Calculated properties

Task: estimate the DFT-r2SCAN result for K₄BaO(CN₂)₂ (C2/m).
Answer: B0 43 GPa

Task: estimate the r²SCAN+rVV10 result for LaReB₄ (Pbam).
Answer: B0 213 GPa

Task: estimate the DFT-r2SCAN result for BaPt (P6₃/mmc).
Answer: B0 55 GPa

Q: What does DFT-r2SCAN give for LiFeIr₃Al (P6̄)?
A: The B0 is 207 GPa.